{"compound": "F6HfInNa", "space_group": "P312", "method": "DFT-r2SCAN", "theoretical direct band gap [eV]": 4.594}
{"compound": "CuGaTe4Zn2", "space_group": "I-42m", "system": "constrained to the CuCd2GaTe4 lattice", "method": "r2SCAN0", "theoretical direct band gap [eV]": 2.022}
{"compound": "ordered Ga0.25Al0.75Sb", "space_group": "P3m1", "method": "rev-vdW-DF2", "theoretical direct band gap [eV]": 0.396}
{"compound": "CsLiS", "space_group": "P63/mmc", "method": "DSH", "theoretical direct band gap [eV]": 4.391}